Task: estimate the r2SCAN result for FeNiAl2 (P4/mmm, no. 123) (remark: doubtful: differences from other cells or methods may come from unequal k-meshes, smearings or other settings; without LO-TO splitting).
Answer: ω_max(Γ) 405 1/cm

Task: estimate the MACE-MPA-0 (machine-learned potential) result for CaPd2GeSi (P4/nmm, no. 129) (remark: without LO-TO splitting).
Answer: ω_max(Γ) 303 1/cm

Task: estimate the MACE-MPA-0 (machine-learned potential) result for CaSnZn2O4 (Pmm2, no. 25) (remark: without LO-TO splitting).
Answer: ω_max(Γ) 489 1/cm

Task: estimate the PBEsol result for NaLi2YP2 (P-3m1) (remark: without LO-TO splitting).
Answer: ω_max(Γ) 448 1/cm

Task: estimate the EAM (force field) result for CoPd3Ni4 (I4/mmm, no. 139) (remark: without LO-TO splitting).
Answer: ω_max(Γ) 266 1/cm

Task: estimate the HSE06+D3(BJ) result for C2H7ClN4O5 (P21/c, no. 14) (P = 2 GPa) (remark: without LO-TO splitting).
Answer: ω_max(Γ) 3697 1/cm

Task: estimate the PBEsol result for CsHg2InTe4 (I222, no. 23) (remark: without LO-TO splitting).
Answer: ω_max(Γ) 192 1/cm

Q: What does SevenNet-0 (machine-learned potential) give for Co5Ni3Ru2 (Amm2, no. 38) (remark: without LO-TO splitting)?
A: The ω_max(Γ) is 271 1/cm.

Task: estimate the MACE-MPA-0 (machine-learned potential) result for Ta3Ti4 (I4/mmm, no. 139) (remark: doubtful: it relaxed to a cell whose proportions differ from the given one's by over 8%; without LO-TO splitting).
Answer: ω_max(Γ) 168 1/cm

Q: What does PET-MAD-S 1.6 (machine-learned potential) give for Sn6Pb2O (P-3m1, no. 164) (remark: without LO-TO splitting)?
A: The ω_max(Γ) is 110 1/cm.

Task: estimate the r2SCAN result for Cr4Zn2CS (P-3m1, no. 164) (remark: not the ground state; doubtful: it relaxed to a cell whose proportions differ from the given one's by over 8%; without LO-TO splitting).
Answer: ω_max(Γ) 637 1/cm

Q: What does PET-OMat-S (machine-learned potential) give for Ti2Ir2Co2CdGa (P-4m2, no. 115) (remark: without LO-TO splitting)?
A: The ω_max(Γ) is 285 1/cm.